crystal, symmetry, case, method, result
HgCd2PoTe2, P3m1, start: HSE06, G0W0 from HSE06 with spin-orbit coupling, margin of the class by G0W0 0.15 eV
AuSe, P21/c, start: HSE06, G0W0 from HSE06 with spin-orbit coupling, margin of the class by G0W0 0.52 eV; inversion energy by G0W0 (negative if inverted) 0.52 eV
FePdP6, C2/m, start: HSE06, G0W0 from HSE06 with spin-orbit coupling, margin of the class by G0W0 0.04 eV; inversion energy by G0W0 (negative if inverted) -0.04 eV
B6C, Cmcm, start: HSE06, G0W0 from HSE06 with spin-orbit coupling, margin of the class by G0W0 1.08 eV; inversion energy by G0W0 (negative if inverted) 1.08 eV
rhombohedral Sb2Se3, R-3m, start: HSE06, G0W0 from HSE06 with spin-orbit coupling, margin of the class by G0W0 0.07 eV; inversion energy by G0W0 (negative if inverted) 0.07 eV
GeSe, Cmcm, start: HSE06, G0W0 from HSE06 with spin-orbit coupling, margin of the class by G0W0 0.38 eV; inversion energy by G0W0 (negative if inverted) 0.38 eV